Simulation summary

Task: estimate the HSE06+D3 result for CdGa4Sb4Se (Imm2, no. 44).
Answer: theoretical VBM–CBM gap 1.00 eV

Task: estimate the r2SCAN result for TaSbO4 (Pnna, no. 52).
Answer: mass per unit volume 7.41 g/cm3, ΔE vs. competing phases -36 meV/atom and cohesive energy 6.03 eV atom⁻¹
Experimentally, TaSbO4 (stibiotantalite, Pna21) has a density of 7.53 g/cm³ (calculated from X-ray cell).

Task: estimate the r2SCAN result for Fe3Co4Si (R-3m, no. 166).
Answer: bulk modulus 207 GPa

Task: estimate the r2SCAN result for the (100) facet of Nd2Ta2O7Cl2 (C2/m, no. 12) (remark: 4f levels left out).
Answer: ionisation energy 8.08 eV

Task: estimate the r2SCAN result for the (10-1) facet of Y3SnTe2 (C2/c, no. 15) (remark: on (10−1), N next to Y, H to Sn and Y).
Answer: NH3 dissociation barrier relative to the adsorbed molecule at the r2SCAN level 1.24 eV, r2SCAN E_act for surface dissociation of NH3 (gas-phase initial state) 0.15 eV, dissociative chemisorption energy of NH3 with fragments on neighbouring sites at the r²SCAN level -0.43 eV and NH3 dissociation TS energy (r2SCAN) 0.15 eV

Task: estimate the r2SCAN+rVV10 result for zinc-blende aluminum phosphide (F-43m, no. 216).
Answer: net magnetization 0.00 μ_B/atom

Task: estimate the r2SCAN+rVV10 result for yttrium barium copper oxide (Pmmm, no. 47).
Answer: modulus of rigidity (G) 69 GPa and E 176 GPa
In experiments on it, the shear modulus is 38.9 GPa (207 K, bulk YBCO with microcracks) and the Young's modulus is 182 GPa (orthorhombic, 300 K, self-flux grown, AFM force spectroscopy).

Task: estimate the r2SCAN result for TbNi4As2 (P42/mnm, no. 136).
Answer: modulus of rigidity (G) 70 GPa and E 183 GPa